With SCAN, we obtain for CoAl2 [Fm-3m, #225] a volume per atom of 14.5 Å³ per atom.
Calculations on AgZn3InO5 [P1, #1] with DFT (LDA) (remark: doubtful: it includes the strain energy of another functional's geometry) yield a formation energy per atom of -1.44 eV/atom.